1. Ge in Cmcm: rVV10 N(E) within ~0.2 eV of E$_{F}$ 0.476 states/eV per atom, Fermi velocity averaged over the Fermi surface 12.93 10⁵ m/s
2. LaSc$_{2}$F$_{3}$At$_{6}$ in Cm: BEEF-vdW hole conductivity effective mass (directional harmonic mean) 0.500 m0
3. BaLaAg2Sn2 in P-3m1: PBEsol+SOC N(E) within ~0.2 eV of E$_{F}$ 0.403 states/eV per atom
4. BaMg$_{3}$La$_{2}$ in P4/mmm, -3% [110] uniaxial strain: r2SCAN meta-GGA cell volume per atom 34.1 Å³ per atom